We ran LAK on r2SCAN geometries on a Zn atom (with a share of the trapped electrons; neighbours O at 2.00, 2.07 and 2.21 Å; nearest metal Zn at 2.58 Å; 1.59 Å from the defect) at an O vacancy (charge 0; the missing O was bonded to 1 Ga and 3 Zn; nearest metals Zn at 1.4 Å, Zn at 1.6 Å, Zn at 2.0 Å, Ga at 2.5 Å and Zn at 2.9 Å) in amorphous 1:3:6 indium-gallium-zinc oxide (remark: such values missed their lab check; a learned potential made the glass) and found that its ⁶⁷Zn quadrupole coupling constant (C_Q) is 22.1 MHz and its asymmetry parameter of the nuclear quadrupole interaction is 0.48.
We ran ωB97M-V//r2SCAN+rVV10 on AlMe2Cl adsorbed on AlN(10-10), with one OH on each top Al and one H on each top N (coverage 1.08 per nm², intact) (remark: not checked against measurements; the surface is metastable, as it has a lower form) and found that its binding energy relative to ½ (Me2AlCl)2 in the gas phase (negative = more stable than the free molecule) is -1.08 eV.
We ran r2SCAN + Landauer transport on the Σ5 (430)/(100)[001] asymmetric tilt grain boundary in CsCl-type IrAl (remark: this method missed its lab check on pure metals' clean boundaries; may not be converged) and found that its specific resistance (resistance × area) is 7.75 fΩ m², its average electron reflection coefficient, incident from the (430) grain is 70.4 %, its average electron reflection coefficient, incident from the (100) grain is 71.7 % and its area-normalized Landauer conductance is 0.09168 ×10¹⁵ S/m².
We ran ωB97M-V/C-PCM//B3LYP-D4 on the aqueous cleavage of the Al-N bond of Al(OH)2(H2O)-NHAl(OH)2(H2O) (a cluster model of AlN) by NH2OH (by its O) (3 further explicit waters, etchant at 1 mol/L, a path on which the metal first binds the new group) (remark: this method missed its lab check; the metal has fewer neighbors than in many solids, so may react far more easily than its film; the metal may hold too few waters; ωB97M-V's barriers on metals are below measured ones; forms with a further bridge, which can be much lower, were left out) and found that its largest free energy barrier at 25 °C measured from the reactants or any preceding minimum is 54.1 kJ/mol and its lg(k/s⁻¹) per bond from Eyring theory at 25 °C and c(etchant) = 1 mol/L is 3.3.
We ran HSE06 on r2SCAN geometries on Si3Ge (P-4m2) with Sn on 2.08% of the Si sites (7.5×10²⁰ cm⁻³) (ordered alloy, periodic array of neutral dopants, site beside 2 Si and 2 Ge, at the undoped r2SCAN lattice, site symmetry mm2, no spin-orbit coupling) (remark: not checked against measurements; another form is close in energy, and other methods may prefer it) and found that its doping-induced valence band edge shift (aligned at the host cores) is 0.029 eV, its remaining spectral weight at the top of the valence band is 98 %, its atom-projected weight of Sn at the valence band edge E<sub>V</sub> is 3.3 %, its ΔE<sub>CBM</sub> (doped minus undoped, host cores aligned) is 0.001 eV, its band-unfolding weight of the CBM state is 99 % and its fraction of the conduction band edge state on tin is 1.8 %.
We ran RPBE//rev-vdW-DF2 on the reaction Ni(tmeda)(CH3)Cl* → Ni(tmeda)Cl* + CH3* on Al/Ni-terminated NiAl(110) (tmeda: tetramethylethylenediamine) (remark: a bond is so stretched that an adsorbate may be little more than its pieces; the saddle has no imaginary mode on a rigid slab) and found that its energy barrier for the surface reaction from the adsorbed initial state is 0.25 eV.
When the reaction O-SiMe3* + H2O2 → O-SiMe2(OMe)* + H2O (oxidant's insertion; following O-H* + SiMe3(NMe2) → O-SiMe3* + HNMe2; the grafted Si is bonded to one O of the surface) on α-cristobalite SiO2(101) with 4.9 single silanols per nm² (1.63 nm² cell) is calculated with transition-state theory on r2SCAN+rVV10 (remark: not checked against measurements), the lg(r/s⁻¹) per free surface site, gas → TS, 1 Torr, 100 °C is -7.5, the lg(r/s⁻¹) per free surface site, gas → TS, 1 Torr, 200 °C is -5.9, the lg(r/s⁻¹) per free surface site, gas → TS, 1 Torr, 300 °C is -4.9, the lg(r/s⁻¹) per free surface site, gas → TS, 1 Torr, 400 °C is -4.1, the lg(k/s⁻¹), adsorbed state → TS, at 100 °C is -5.3 and the lg(k/s⁻¹), adsorbed state → TS, at 200 °C is -1.7.
When one Ir atom on free-standing monolayer 1H-MoS2 with a vacancy of one Mo and all its six S neighbours (where it lands, in a periodic sheet of 74 atoms) is calculated with HSE06+rVV10 on r2SCAN+rVV10 geometries, the HOMO level, with the atom-side vacuum level as zero is -6.10 eV and the lowest unoccupied eigenvalue aligned to the electrostatic vacuum potential on the atom's side is -5.59 eV.
We ran RPBE on r2SCAN geometries on Ta_i in amorphous Ti<sub>47</sub>N<sub>33</sub>O<sub>20</sub> (relaxed from the largest voids, mean over sites) (remark: not checked against measurements; a learned potential made the glass) and found that its solution energy relative to bulk Ta is 1.00 eV.
When gaseous VO(NH2) (name: amidooxovanadium) is calculated with ωB97M-V//ωB97X-D3(BJ) (remark: spin-contaminated), the energy of the relaxed cation relative to the cation at the neutral geometry is -0.59 eV.
When TiCl<sub>4</sub> on unpassivated, bare Ti(0001) (coverage 0.84 per nm², intact) is calculated with r2SCAN+rVV10 (remark: partly dissociated, with a bond stretched by over 18%; may include a change of the slab's magnetic state; the slab's magnetism is unchecked; the slab's magnetism is probably much exaggerated; at best metastable, as a reacted form is lower in r2SCAN+rVV10), the work function shift upon adsorption is -0.38 eV and the magnitude of the net Hirshfeld spin moment on the adsorbate is 1.99 μB.
We ran r2SCAN+rVV10 on single K adatom on a free-standing h-BN monolayer containing a single N vacancy (remark: not checked against measurements) and found that its penetration barrier from above, relative to the landing site is 7.66 eV and its through-sheet diffusion barrier from below, starting at the landing site is 7.66 eV.